r2SCAN meta-GGA run on Tb-Tl compound Tb3Tl5 (space group Cmcm) finished: resistivity times mean free path along worst axis = 26.7 ×10⁻¹⁶ Ω m²
r2SCAN meta-GGA run on HfTiRh4Zn2 (space group P4/mmm) finished: resistivity times mean free path along worst axis = 46.5 ×10⁻¹⁶ Ω m²
r2SCAN meta-GGA run on potassium scandium zirconium sulfide (K3ScZr2S6) (space group C2/m) finished: resistivity times mean free path along worst axis = 192 ×10⁻¹⁶ Ω m²
r2SCAN meta-GGA run on Ta-Rh-Pt compound TaRh2Pt4 (space group C2/m) finished: resistivity times mean free path along worst axis = 15.0 ×10⁻¹⁶ Ω m²